{"formula": "CsLuCdSe3", "sg": "Cmcm", "xc": "r2SCAN+rVV10", "incompressibility [GPa]": 29}
{"formula": "Fe-Ga compound Fe7Ga3", "sg": "C2/m, monoclinic", "xc": "r2SCAN meta-GGA", "incompressibility [GPa]": 152}